| Compound | Method | Remark | Result |
|---|---|---|---|
| K2Te(110) (Fm-3m) on an AlGaAs2(100) (P-4m2) [zincblende (110)] substrate | r²SCAN+rVV10 | - | work per unit area to separate the interface into two free surfaces 0.584 J m-2; shortest film–substrate distance 2.82 Å; interface dipole potential step ΔV -2.39 eV |
| Fm-3m ScS(100) on P21/m Ta2Se3(10-1) | r²SCAN+rVV10 | - | work per unit area to separate the interface into two free surfaces 0.684 J m-2; shortest film–substrate distance 2.61 Å; contact potential -1.75 eV |
| MgF2(100) (P42/mnm) on a Zn2V2O7(021) (C2/m) substrate, fit 3 | r²SCAN+rVV10 | - | work per unit area to separate the interface into two free surfaces 0.622 J m-2; shortest film–substrate distance 1.96 Å; interface dipole potential step ΔV 0.282 eV |
| CrB(010) (Cmcm) on a RuAl(110) (Pm-3m) substrate | r²SCAN+rVV10 | - | work per unit area to separate the interface into two free surfaces 4.95 J m-2; shortest film–substrate distance 2.15 Å |
| BiOF(001) (P4/nmm) on a WO3(001) (P4/nmm) substrate | r²SCAN+rVV10 | - | work per unit area to separate the interface into two free surfaces 0.296 J m-2; shortest film–substrate distance 2.67 Å; interface dipole potential step ΔV 0.155 eV |
| BaMoO3(100) (Pm-3m) on a Bi(0001) (R-3m) substrate, fit 2 | r²SCAN+rVV10 | - | work per unit area to separate the interface into two free surfaces 0.774 J m-2; shortest film–substrate distance 2.88 Å; contact potential -1.07 eV |
| Ti2InN(0001) (P63/mmc) on a ZnGa2S4(100) (I-4) substrate | r²SCAN+rVV10 | this method failed a lab check: work of separation | work per unit area to separate the interface into two free surfaces 2.71 J m-2 |
| TiSe2(0001) (P-3m1) on a ZrO2(101) (P42/nmc) substrate | r²SCAN+rVV10 | this method failed a lab check: work of separation | work per unit area to separate the interface into two free surfaces 0.474 J m-2 |
| YCuS2(100) (Pnma) on a GaAs(100) (F-43m) substrate | r²SCAN+rVV10 | - | work per unit area to separate the interface into two free surfaces 0.638 J m-2; shortest film–substrate distance 2.49 Å; interface dipole potential step ΔV -0.168 eV |
| Ni(100) (Fm-3m) on a Cu(110) (Fm-3m) substrate, fit 4 | r²SCAN+rVV10 | - | work per unit area to separate the interface into two free surfaces 4.06 J m-2; shortest film–substrate distance 2.38 Å; contact potential 0.509 eV |
| TaS2(0001) (P63/mmc) on a ZnSnF6(01-12) (R-3) substrate | r²SCAN+rVV10 | this method failed a lab check: work of separation | work per unit area to separate the interface into two free surfaces 0.180 J m-2 |
| KF(100) (Fm-3m) on an AlGaN2(010) (Pmc21) [wurtzite (10-10)] substrate, fit 2 | r²SCAN+rVV10 | - | work per unit area to separate the interface into two free surfaces 0.657 J m-2; shortest film–substrate distance 2.00 Å; interface dipole potential step ΔV -2.92 eV |
| Pnma YF3(101) on R-3m Ba2NF(01-12), fit 2 | r²SCAN+rVV10 | - | work per unit area to separate the interface into two free surfaces 0.967 J m-2; shortest film–substrate distance 2.09 Å; interface dipole potential step ΔV 1.71 eV |
| InSe(0001) (P63/mmc) on a GaGeTe(0001) (R-3m) substrate | r²SCAN+rVV10 | - | work per unit area to separate the interface into two free surfaces 0.252 J m-2; shortest film–substrate distance 3.95 Å; interface dipole potential step ΔV 0.141 eV |
| Fd-3m La2Sn2O7(100) on Cmce Bi2TeO6(010) | r²SCAN+rVV10 | - | work per unit area to separate the interface into two free surfaces 1.75 J m-2; shortest film–substrate distance 2.11 Å; interface dipole potential step ΔV -0.379 eV |
| PdTe2(0001) (P-3m1) on a SnF4(001) (I4/mmm) substrate | r²SCAN+rVV10 | this method failed a lab check: work of separation | work per unit area to separate the interface into two free surfaces 0.257 J m-2 |